Formula  Case  Functional  E_f(defect) at EF = (EV + EC)/2 for the most favorable chemical potentials [eV]
ferroelectric orthorhombic ZrO₂  Au atom occupying a Zr lattice site (Au_Zr)  the study of a defect (r2SCAN, against HSE06's band edges)  2.49